Computed values

monoclinic Ga2AlAs3 (space group Cc, No. 9) was studied in HISS+SOC, where its theoretical Eg^dir equals 1.913 eV and its hole eff. mass (directional harmonic avg.) equals 0.227 m0.
Within DFT-LDA, the (010) monoclinic Ag2HgGeSe3Te surface (space group Cm, No. 8) (8.4 Å thick film) is found to have a theoretical Eg^dir of 1.127 eV.
Within HSE06 hybrid DFT, the (100) tetragonal Pb4GeTe5 surface (space group I4, No. 79) (15.0 Å thick film) is found to have a theoretical Eg^dir of 1.435 eV.
Within HSE06 hybrid DFT, the (110) tetragonal ordered HgS0.5Te0.5 surface (space group I-42d, No. 122) (4.4 Å thick film) is found to have a theoretical Eg^dir of 2.017 eV.
Within TASK, the (001) orthorhombic ordered Ga0.2Al0.8N surface (space group Immm, No. 71) (21.7 Å thick film) is found to have a theoretical Eg^dir of 2.244 eV.
Within r²SCAN+D4, Mg2Cd3S5 (space group Imm2) is found to have a theoretical Eg^dir of 2.242 eV.
Within HISS, the (10-10) surface of Pb2Sn2S3Se (space group R-3m) (3.6 Å film) is found to have a theoretical Eg^dir of 0.953 eV.
The (010) surface of InAlS2 (space group Ima2) (9.0 Å film) was studied in HISS, where its theoretical Eg^dir equals 3.540 eV.